Computed values

r2SCAN+rVV10 gives Ge3 Mo2 O12 in P21/c a magnetization M of 0.00 μ_B/atom.
r2SCAN meta-GGA gives LaPtAu in Pmma a magnetization M of 0.00 μ_B/atom.
r2SCANh predicts that Ac4 As1 P3 in Pm-3m has a magnetization M of 0.00 μ_B/atom.
r2SCAN+rVV10 predicts that Hg2GeSiS4 in I-42m has a magnetization M of 0.00 μ_B/atom.
r2SCAN meta-GGA predicts that intermetallic K3Pd8Hg in Cm (remark: the magnetic order is undecided) has a magnetization M of 0.04 μ_B/atom.
r2SCAN meta-GGA predicts that O1 Si3 Ti5 in P63/mcm has a magnetization M of 0.00 μ_B/atom.
r2SCANh predicts that Cu16 Ge8 S32 Sn1 Zn7 in P-4 has a magnetization M of 0.00 μ_B/atom.
HSE06 hybrid DFT predicts that the ruthenium carbide RuC53 in F-43m has a magnetization M of 0.00 μ_B/atom.
r2SCAN+rVV10 predicts that Hf1 La1 Mo1 S10 Ta1 W2 in P21/m has a magnetization M of 0.00 μ_B/atom.
r2SCAN+rVV10 predicts that LiGaS2 in P-4m2 has a magnetization M of 0.00 μ_B/atom.
r2SCAN meta-GGA predicts that the zinc sulfide Zn24S23 in Cm has a magnetization M of 0.00 μ_B/atom.
r2SCAN meta-GGA predicts that intermetallic Ni2Pt3 in P-1 has a magnetization M of 0.00 μ_B/atom.
r2SCAN+rVV10 predicts that Cu2 Hg1 S2 Se2 Sn1 in C2 has a magnetization M of 0.00 μ_B/atom.
r2SCAN meta-GGA gives the cobalt aluminum nitride CoAl32N31 in P-43m a magnetization M of 0.00 μ_B/atom.
r2SCAN+rVV10 predicts that beta1-PdZn has a magnetization M of 0.00 μ_B/atom.
HSE06 hybrid DFT predicts that the lithium bismuth zinc oxide Li3BiZn2O6 in C2/m has a magnetization M of 0.00 μ_B/atom.
r2SCAN0 predicts that the silver aluminum fluoride AgAl7F24 in P-1 (remark: the magnetic order is undecided) has a magnetization M of 0.06 μ_B/atom.
r2SCAN+rVV10 gives the cesium zirconium nitride Cs2Zr5N6 in P-3 a magnetization M of 0.00 μ_B/atom.
r2SCAN meta-GGA predicts that intermetallic Ca3Pt2 in R-3 has a magnetization M of 0.00 μ_B/atom.
r2SCANh gives B8 Cu16 Ga6 S32 Zn1 Zr1 in I-4 a magnetization M of 0.00 μ_B/atom.
r2SCAN meta-GGA predicts that Nb4Ni14TlSb2 in I4/mmm has a magnetization M of 0.00 μ_B/atom.
r2SCAN meta-GGA gives the calcium thorium nitride CaThN2 in R-3m a magnetization M of 0.00 μ_B/atom.
r2SCAN meta-GGA predicts that the titanium tantalum iridium carbide Ti5Ta2Ir2C6 in R-3m has a magnetization M of 0.00 μ_B/atom.
r2SCAN meta-GGA gives the silver palladium sulfide AgPd3S4 in Cmmm a magnetization M of 0.00 μ_B/atom.